First-principles data

When Ti6Ir7Al16 (space group Fm-3m) is calculated with optB86b-vdW (remark: doubtful: it includes the strain energy of another functional's geometry), the formation energy is -0.76 eV per atom.
When Ba₃LaS₄ (space group P2/c, #13) is calculated with PBEsol, the formation energy is -2.16 eV per atom.
We ran MACE-MPA-0 (machine-learned potential) on Y₈C₂Bi₃Sb (space group Amm2, #38) and found that its formation energy is -0.73 eV per atom.
We ran MACE-MPA-0 (machine-learned potential) on Nb2CoAl3 (space group P63/mmc) and found that its formation energy is -0.47 eV per atom.